Simulation summary

formula & symmetry & method & volume-normalized absorption cross section of a small nanosphere in water (400–700 nm) [μm²/μm³] & volume-normalized absorption cross section of a small nanosphere in water (700–1350 nm) [μm²/μm³] \\
\hline
rhombohedral AuSn$_{2}$Sb & R3m & r²SCAN+rVV10 & 9.6 & 2.4 \\